Relaxed structures from a DFT study of a recoiling O atom in InGaZnO4; layered, Ga/Zn-ordered structure, axes b < a < c, bonded to 2 Ga and 2 Zn, 182-atom cell at 0 K, 33° from pointing at a bonded neighbour, on a line that passes 0.2 Å from the O atom 3.3 Å ahead

They can include metastable forms, forms that only their symmetry keeps from distorting, and reference structures, such as a clean host or a free molecule. Many lattices were held, and may come from another functional. Learned potentials proposed many of the starting structures, and made any amorphous part.

A supercell after a recoil (26 Ga, 26 In, 104 O and 26 Zn atoms), relaxed in r2SCAN:
182
Lattice="-9.5233 -3.3002 -8.601 7.7656 -6.6004 -8.5974 3.7603 -9.9006 8.5998" pbc="T T T"
Zn -0.808 -9.887 -15.923
O -3.721 -8.207 -14.053
O -0.842 -9.879 -13.934
In -2.77 -9.873 -12.991
In 0.149 -8.201 -12.997
In 0.12 -14.794 -12.902
In 0.12 -11.494 -12.861
O 1.107 -13.151 -11.894
O 1.079 -9.816 -11.872
O -1.8 -8.198 -11.906
O -4.624 -6.558 -11.876
O -1.834 -11.468 -11.765
O 3.965 -8.216 -11.785
Ga -1.779 -8.189 -10.069
Zn 1.056 -16.424 -9.93
Zn 1.058 -13.133 -9.914
Zn 1.02 -9.8 -9.858
Zn -4.676 -6.567 -9.881
Zn 1.059 -6.498 -9.901
Ga -1.813 -11.48 -9.818
Ga 3.932 -11.483 -9.811
Ga 3.949 -8.207 -9.843
Ga -7.559 -4.927 -9.815
O 3.071 -6.55 -9.697
O 3.025 -13.137 -9.603
O 0.032 -11.496 -9.559
O -2.66 -9.759 -9.555
O 3 -9.838 -9.64
O 0.03 -14.79 -9.532
O -5.717 -8.204 -9.54
O 5.808 -8.21 -9.528
O -2.677 -6.637 -9.525
O -5.701 -4.927 -9.52
O -0.051 -8.13 -9.408
O 1.245 -6.049 -7.785
O -1.817 -14.778 -7.683
O 3.971 -14.778 -7.674
O -1.823 -11.466 -7.665
O 3.933 -11.453 -7.652
O 3.965 -8.223 -7.686
O -7.541 -4.938 -7.68
O -1.811 -4.949 -7.659
O 0.976 -16.431 -7.563
O 0.967 -13.159 -7.577
O 0.891 -9.903 -7.566
O 6.751 -9.861 -7.571
O -4.718 -9.825 -7.567
O -4.727 -6.566 -7.561
O 6.729 -6.56 -7.565
Ga 0.037 -14.794 -7.396
Ga 5.793 -11.491 -7.36
Ga -5.681 -8.197 -7.362
Ga 5.824 -8.224 -7.389
Ga -5.684 -4.929 -7.358
Ga 0.001 -4.694 -7.35
Zn 2.952 -16.43 -7.323
Zn -2.823 -13.123 -7.283
Zn 2.945 -13.123 -7.284
Ga 0.027 -11.547 -7.34
Zn 2.856 -9.807 -7.253
Zn -2.7 -9.683 -7.277
Zn -2.705 -6.712 -7.286
Ga -0.341 -8.459 -7.244
Zn 3.145 -6.536 -7.216
O 0.908 -7.102 -6.838
O 0.02 -14.798 -5.449
O 5.811 -14.812 -5.412
O 0.03 -11.544 -5.396
O 5.803 -11.491 -5.421
O -5.71 -8.197 -5.423
O 5.792 -8.224 -5.441
O -5.712 -4.904 -5.414
O 0.042 -4.857 -5.441
O 2.92 -16.426 -5.336
O -2.871 -13.165 -5.296
O 2.89 -13.164 -5.294
O -2.862 -9.851 -5.283
O 2.868 -9.85 -5.267
O 8.66 -9.836 -5.283
O -0.089 -8.412 -5.258
O -2.831 -6.607 -5.307
O 2.981 -6.538 -5.261
O -2.862 -3.27 -5.301
In 0.986 -16.444 -4.409
In 0.982 -6.611 -4.438
In 6.77 -16.449 -4.268
In -1.888 -14.815 -4.286
In 3.879 -14.802 -4.275
In 0.984 -13.176 -4.292
In 6.762 -13.143 -4.312
In -1.896 -11.522 -4.286
In 3.871 -11.501 -4.307
In -4.768 -9.853 -4.304
In 6.758 -9.846 -4.285
In -4.754 -6.553 -4.315
In -1.881 -4.916 -4.302
In -4.765 -3.26 -4.277
In 1.007 -3.26 -4.269
In 0.981 -9.908 -4.188
In 3.877 -8.209 -4.247
In 3.89 -4.904 -4.229
In -1.908 -8.244 -4.14
O 4.844 -16.472 -3.286
O -0.915 -13.182 -3.277
O 4.861 -13.141 -3.304
O 4.858 -9.859 -3.282
O -6.67 -9.844 -3.306
O 4.918 -6.559 -3.262
O -0.873 -6.534 -3.302
O -0.904 -3.255 -3.294
O 1.905 -14.853 -3.18
O 7.721 -14.781 -3.183
O -3.837 -11.512 -3.165
O 7.709 -11.494 -3.173
O -0.945 -9.946 -3.182
O 1.943 -8.194 -3.157
O -3.81 -4.913 -3.168
O 1.936 -4.942 -3.188
O 1.948 -11.549 -3.143
O -3.847 -8.201 -3.142
Zn -0.955 -13.159 -1.299
Zn 4.814 -13.094 -1.32
Zn 4.81 -9.822 -1.298
Zn -0.943 -6.521 -1.317
Zn 4.867 -6.537 -1.274
Ga 1.952 -4.921 -1.253
Zn -0.928 -3.254 -1.312
Ga 1.925 -14.821 -1.245
Ga 7.724 -14.788 -1.237
Ga -3.84 -11.516 -1.236
Ga 1.938 -11.521 -1.201
Ga 7.692 -11.49 -1.233
Zn -0.95 -9.877 -1.22
Ga -3.82 -8.189 -1.197
Ga 1.947 -8.191 -1.214
O 3.759 -14.718 -1
O -4.733 -13.176 -1.01
O 1.015 -13.177 -1.003
O 6.786 -13.144 -1.032
O -4.735 -9.853 -1.008
O 1.045 -9.855 -1.01
O 6.787 -9.827 -1.029
O 1.021 -6.549 -0.987
O 1.04 -3.274 -1.041
O 9.591 -14.789 -0.94
O -1.994 -11.535 -0.889
O 3.788 -11.454 -0.925
O -1.957 -8.184 -0.948
O 3.808 -8.162 -0.917
O -1.978 -4.889 -0.915
O 7.764 -14.758 0.897
O 1.948 -11.525 0.946
O 1.97 -8.194 0.943
O 1.99 -4.9 0.939
O -1.04 -13.166 1.041
O 4.745 -13.034 1.017
O -3.825 -11.508 0.963
O -1.041 -9.852 1.014
O 4.731 -9.805 1.039
O -1.049 -6.541 1.044
Ga 9.607 -14.786 1.201
Ga -1.966 -11.517 1.221
Ga 3.802 -11.425 1.246
Ga -1.946 -8.194 1.248
Ga 3.829 -8.154 1.24
Zn 0.916 -13.191 1.321
Zn 6.719 -13.137 1.321
Zn 0.947 -9.851 1.313
Zn 0.934 -6.532 1.286
Zn 0.95 -3.276 1.333
O -1.927 -11.5 3.167
O 3.807 -11.49 3.186
O 3.807 -8.188 3.177
O 6.672 -13.168 3.312
O 0.895 -9.852 3.294
O 0.897 -6.537 3.282
In 1.881 -11.508 4.292
In 4.752 -9.855 4.306
In 1.875 -8.194 4.284
O 2.849 -9.847 5.301
O 5.714 -11.51 5.442
Zn 2.812 -9.856 7.282
